First-principles data

formula; space group; system; functional; remark; result
rhombohedral BiGaSnTe; #160; Bi_{Ga}[0], 28-atom host supercell, chemical potentials taken from the elemental phases; MACE-MPA-0 (machine-learned potential); doubtful: it includes the strain energy of another functional's geometry; defect formation energy 0.97 eV
orthorhombic MgYCu; #57; Au_{Mg}, 1 out of 8; SG4; -; substitution energy -1.28 eV
orthorhombic ordered W0.25Mo0.75C; #31; -; r2SCAN; -; density of states within about 0.4 eV of the Fermi level 0.197 states/eV per atom
monoclinic rubidium tetrabromoaurate(III); #14; (001) surface plane, 8.7 Å thin film; PBEsol; -; calculated smallest direct gap 1.519 eV
cubic Nb6FeRh; #200; Ag_{Rh}, 1 out of 4; mBEEF; doubtful: the average over energy may be far from the value at the Fermi level itself, and can even change the other way; density of states within about 0.4 eV of the Fermi level 0.818 states/eV per atom
TaWS3Se; Cm; sheet, 2 layers; r²SCAN+SOC; -; calculated band gap 0.00 eV
monoclinic Ba2Sr4N3H3; #12; -; PBEsol; -; calculated band gap 1.74 eV
orthorhombic Mo5WGe6Si6; #38; -; N12; doubtful: it includes the strain energy of another functional's geometry; energy of formation -0.53 eV/atom
tetragonal LiCuIn2Se4; #121; Va_{In}[0], 32-atom host supercell, chemical potentials taken from the elemental phases; r2SCAN; -; defect formation energy 3.95 eV
cotunnite lead dichloride(001); -; 10.0 Å thin film; HSE06; -; electron affinity 4.02 eV
orthorhombic Li3Ca2Sc3; #38; -; PBEsol; -; "density 1.938 g/cm³; mean distance to the nearest neighbour 3.064 Å; lattice constant a 5.157 Å; lattice constant b 10.38 Å; lattice constant c 7.549 Å; mean distance from Ca to its 8 nearest neighbours 3.234 Å"
Fe4Pt3Pd; P4/mmm; -; WC; -; "density of states within about 0.4 eV of the Fermi level 0.717 states/eV per atom; spin polarisation near the Fermi level -43.08 %; largest spin moment on one atom 2.918 μB"
cubic CoCuAl2(110); #225; 10.2 Å thin film; HSE06; -; work function 4.79 eV
Zr5Pb3Te; P63/mcm; -; rev-vdW-DF2; -; density of states within about 0.4 eV of the Fermi level 0.533 states/eV per atom
tetragonal Pt3Ag5(110); #123; 4.0 Å thin film; r2SCAN; doubtful; density of states within about 0.2 eV of the Fermi level 0.876 states/eV per atom
rhombohedral ordered In0.75Al0.25P(11-20); #166; 3.8 Å thin film; r2SCAN; -; electron affinity 4.61 eV